Simulation summary

YScSeS in Pm; DFT (PBEsol); formation energy -1.92 eV per atom
TiVTa2O8 in Imm2; BEEF-vdW; formation energy -2.79 eV per atom
CdGa4Sb4Se in R3m; r2SCAN meta-GGA; formation energy -0.33 eV per atom
VPd2Ni in P4/mmm; DFT (PBEsol); formation energy -0.13 eV per atom
ordered Mg0.25Hg0.75O in Cmmm; HSE06 hybrid DFT (remark: doubtful: it includes the strain energy of another functional's geometry); formation energy -0.69 eV per atom
ordered Hf0.5Ti1.5Zr2N in Fmmm; r²SCAN+SOC; formation energy -0.77 eV per atom
Rb2LiIrI2Br4 in C2/m; DFT (PBEsol); formation energy -1.21 eV per atom
YScAlN3 in P3m1; DFT-LDA (remark: doubtful: it includes the strain energy of another functional's geometry); formation energy -2.08 eV per atom
VMoS4 in Amm2; rVV10; formation energy -0.96 eV per atom
B2PSb in I-42d; DFT (PBEsol); formation energy 0.02 eV per atom
SrPt2Cd3 in P6/mmm; HSE06 hybrid DFT; formation energy -0.54 eV per atom
BaAgSb in P63/mmc; PET-OMAD-S (machine-learned potential); formation energy -0.77 eV per atom
Pd3Al in P4/mbm; vdW-DF3-opt2; formation energy -0.64 eV per atom
Ti2ZrS4Se2 in P3m1; optPBE-vdW; formation energy -1.43 eV per atom
FeB-type LaSi; HSE06 hybrid DFT (remark: doubtful: it includes the strain energy of another functional's geometry); formation energy -0.83 eV per atom; vs expt.: formation enthalpy = -130 kJ/mol (298 K)
CoNi4Al5 in P4/mmm; HSE06 hybrid DFT; formation energy -0.66 eV per atom
RbSi in P3m1; r²SCAN+D3(BJ); formation energy 0.08 eV per atom
ZrPtNiCu in Pmmm; DFT (PBEsol); formation energy -0.47 eV per atom
Ta3CN2 in Amm2; r2SCAN meta-GGA; formation energy -1.04 eV per atom
HfNbTi2C4 in Cmmm; DFT (PBEsol); formation energy -0.87 eV per atom
V6InSb in Pm-3; r²SCAN+SOC; formation energy -0.09 eV per atom
FrAg3S2 in P-3m1; LDA+SOC; formation energy -0.42 eV per atom
B6AlP5As2 in R3m; BEEF-vdW (remark: doubtful: it includes the strain energy of another functional's geometry); formation energy -0.19 eV per atom
Sc2ZrGa in P4/mmm; SG4; formation energy -0.35 eV per atom